Computed values

W2MoCrN4 in P3m1, +2% (10-10) biaxial strain, out-of-plane dimension fixed by DFT-PBE (remark: doubtful) → average nearest-neighbor distance 2.144 Å, d_min(Cr–first shell) 2.063 Å, distance from chromium to the furthest atom in its first coordination sphere 2.209 Å
InAl2P3 in P3m1 by DFT-PBEsol → calculated smallest direct gap 1.845 eV